1T-molybdenum(IV) telluride, under an applied pressure of 1 GPa / PET-MAD-S 1.6 (machine-learned potential) (remark: doubtful: it includes the strain energy of another functional's geometry) / relative enthalpy ΔH (vs. trigonal-prismatic 2H) 181.9 meV per atom
WS2 (Pa-3), at 1 GPa / LAK (remark: doubtful: it includes the strain energy of another functional's geometry) / relative enthalpy ΔH (vs. trigonal-prismatic 2H) 739.2 meV per atom